clean (110) facet of W, reaction LaCp3 → C15H14La* + H* (by C-H scission; LaCp3 = tris(cyclopentadienyl)lanthanum), 1.13 nm² cell, gas at 10 Pa by transition-state theory on r2SCAN+rVV10 (remark: this method missed its lab check on sticking probabilities; crowded by its periodic images; the adsorbed molecule has a nearly broken bond) → E_a(from adsorbed state, 250 °C) in the Arrhenius rate law 0.07 eV, base-10 logarithm of the Arrhenius A factor for reaction from the adsorbed precursor state in s⁻¹ at 250 °C 13.0, decadic logarithm of the rate coefficient in s⁻¹ for reaction out of the adsorbed state at 250 °C 12.4